First-principles data

crystal	space group	system	method	remark	result
In2GaAl3Sb6	Pm	neutral V_Sb defect (site 5 of 6), supercell size: 24 atoms, reference: pure elements	PBEsol	-	formation energy E_f 2.50 eV
scheelite-type BaMoO4	-	Ni_Mo defect, on 1 of 4 sublattice sites	HSE06	-	a-axis lattice constant 5.601 Å; c-axis length 12.90 Å; average nearest-neighbor distance at the 4-coordinate dopant site 1.723 Å; ΔV_atom/V_atom 0.014 %
La6TaO12	R-3	neutral H_i defect, supercell size: 38 atoms, reference: pure elements	PBEsol	-	formation energy E_f -2.05 eV
Ca4Ni3Bi8	P-4m2	neutral Ca vacancy (11-fold site), 30-atom cell, from the pure elements	HSE06	doubtful: it includes the strain energy of another functional's geometry	formation energy E_f 2.48 eV
Si8C2Sn5Ge	Amm2	-	optB88-vdW	-	computed bandgap energy 0.00 eV
Na2NiPbO4	P2/m	-	PBEsol	-	computed largest eigenvalue gap in the neighborhood of the Fermi level 1.291 eV; computed energy gap between occupied and unoccupied states 0.000 eV
Ga7AlP4As4	R3m	neutral V_As defect (site 3 of 4), 48-site supercell	r2SCAN	doubtful	net spin magnetic moment per cell 1 μ_B
anatase TiO2	I41/amd	neutral O vacancy, 30-atom cell, O-rich	PBEsol	doubtful: the cell isn't fully relaxed	formation energy E_f 5.04 eV
Sc3GaO	Cmcm	(110) surface, 6.4 Å film	r2SCAN+D3(BJ)-ATM	-	density of states N(E) averaged over approximately EF ± 0.2 eV 0.948 states/eV per atom
CaMg2AsP	Cmmm	-	r2SCAN	doubtful	electron effective mass 0.31 m₀
VWGeSi3	P4mm	-	LDA	-	density of states N(E) averaged over approximately EF ± 0.2 eV 0.337 states/eV per atom
TiMo3S6Se2	Pmm2	neutral V_Mo defect (next to 6 S), 24-site supercell	r2SCAN+D3(BJ)	doubtful: the cell, or its vacuum, may be too small for this result	density of states N(E) averaged over approximately EF ± 0.4 eV 0.193 states/eV per atom